Simulation summary

Calculations on KOsF₆ (potassium hexafluoroosmate(V)) (R3̄) with r2SCAN+rVV10 yield a net moment of 0.0 μB/atom. With r2SCAN meta-GGA, we obtain for Li2CoS2 (Fdd2) a net moment of 0.0 μB/atom. Calculations on Na2TcO3 (C2/m) with r2SCAN meta-GGA yield a net moment of 0.0 μB/atom. Calculations on CdFeF4 (P2/c) with r2SCAN+U yield a net moment of 0.0 μB/atom.